Crystal; Symmetry; Method; Volume [Å³/atom]
Ge3ZrO8; I-42m; MACE-MPA-0 (machine-learned potential); 10.5